Within GGA-PBEsol, ordered GaP0.2As0.8 (Imm2, no. 44) is found to have a hole effective mass (harmonic mean over directions) of 0.109 m0, a G_VRH of 45.16 GPa, a Hill Young's modulus E_H of 112.1 GPa, a Poisson's ratio (Voigt–Reuss–Hill average) of 0.241 and an estimated Vickers hardness (empirical correlation) of 6.819 GPa.
Within HSEsol, BeHg3Te5Zn (P1, no. 1) is found to have a theoretical band gap E_g of 0.97 eV.
Within GGA-PBEsol, MgPbSSe (P-6m2, no. 187) is found to have a B_0 of 61 GPa.
The neutral Sr vacancy (site 2 of 2) in MoO8Sr4V (Cmmm, no. 65) (28-atom simulation cell) was studied in WC (remark: doubtful), where its electron spin polarization in an energy window around E_F equals 54.11 % and its M_tot per cell equals 2.455 μB.
Within GGA-PBEsol, ordered Cd0.8Hg0.2S0.2Se0.8(100) surface (Imm2, no. 44) (4.3 Å thin film) is found to have a γ_surf of 0.27 J/m^2.
AlPd2SbTi2 (I-42d, no. 122) was studied in MACE-MPA-0 (machine-learned potential), where its softest optical mode frequency at q = 0 (negative if unstable) equals 92.58 cm⁻¹.
Ge2MoZr2 (P4/mbm, no. 127) was studied in GGA-PBEsol, where its density of states within about 0.4 eV of the Fermi energy equals 0.388 states/eV per atom.
Pd incorporated on the Au sublattice (next to 6 Al and 3 Sc) in AlAuSc (P-62c, no. 190) (1 out of 12) was studied in HSE, where its substitutional energy equals -1.07 eV.
The neutral Sr vacancy in Al2Cu4HfSr (P-6m2, no. 187) (pure-element reservoirs, 32-atom supercell) was studied in GGA-PBEsol, where its formation enthalpy equals 2.91 eV.
Cr incorporated on the Nb sublattice (6-fold site) in Nb3Si2 (P4/mbm, no. 127) (1 out of 18) was studied in GGA-PBEsol, where its density of states within about 0.4 eV of the Fermi energy equals 0.628 states/eV per atom, its electron spin polarization in an energy window around E_F equals 6.65 %, its M_tot per cell equals 2.338 μB and its largest local spin magnetic moment μ_spin equals 1.706 μB.
Fe incorporated on the Cr sublattice in C4CrTa3 (P4/mmm, no. 123) (1 out of 4) was studied in HSE, where its density of states within about 0.4 eV of the Fermi energy equals 0.244 states/eV per atom, its electron spin polarization in an energy window around E_F equals 17.85 %, its M_tot per cell equals 10.76 μB and its largest local spin magnetic moment μ_spin equals 2.975 μB.
Within HSE, the (110) surface of HfTiMoPd (P4mm) (4.6 Å film) is found to have a density of states within about 0.2 eV of the Fermi energy of 0.600 states/eV per atom.
Within HSE, Pb substituting for In (next to 2 As and 2 P) in InGa3P2As2 (Pmm2) (1 in 4) is found to have a theoretical max. energy gap near E_F of 0.844 eV and a theoretical energy gap between occupied and unoccupied states of 0.000 eV.
Bi incorporated on the Al sublattice in chalcopyrite silver aluminum telluride (1 out of 8) was studied in MACE-MPA-0+D3(BJ) (machine-learned potential), where its substitutional energy equals 1.56 eV.
A neutral Te vacancy (next to 2 Bi, 3 Na and 1 Sb) in Na2BiSbTe4 (P2/m) (32-atom cell, from the pure elements) was studied in PET-OMat-S (machine-learned potential), where its formation enthalpy equals 1.72 eV.
In experiments on bulk ScAl2 (C15 (Cu2Mg type), Fd-3m), the band gap is 0 eV (a metal, no gap). The (11-20) surface of ScAl2 (P6/mmm) (13.4 Å film) was studied in r²SCAN, where its theoretical band gap E_g equals 0.00 eV.
Within WC, Ni2SnY2(100) surface (P4/mbm, no. 127) (3.6 Å thin film) (remark: doubtful: it includes the strain energy of another functional's geometry) is found to have a γ_surf of 1.66 J/m^2.
I incorporated on the S sublattice (site 3 of 3) in CZTS (Cu2ZnSnS4) (Pmn21, no. 31) (1 out of 16) was studied in r²SCAN, where its largest local spin magnetic moment μ_spin equals 0.135 μB.
A sheet of FeNiSe4 (C2/m) (1 layer) was studied in HSE, where its density of states within about 0.2 eV of the Fermi energy equals 0.184 states/eV per atom, its electron spin polarization in an energy window around E_F equals 70.07 % and its largest local spin magnetic moment μ_spin equals 2.576 μB.
AlGaN3Sc (P63mc, no. 186) was studied in LDA, where its theoretical max. energy gap near E_F equals 3.041 eV and its theoretical energy gap between occupied and unoccupied states equals 3.041 eV.
Ag3Zn2 (C2/m, no. 12) was studied in r2SCAN+SOC, where its density of states within about 0.4 eV of the Fermi energy equals 0.243 states/eV per atom.
Within HSE, InMgNi (Pnma, no. 62) is found to have a theoretical band gap E_g of 0.00 eV.
Within SOGGA, Cr2KO8RbSr (R3m, no. 160) (remark: doubtful) is found to have a hole effective mass (harmonic mean over directions) of 2.608 m0.
Within r2SCAN-L, AgGa5Mg4(101) surface (P4/mmm, no. 123) (8.9 Å thin film) is found to have a WF of 3.88 eV.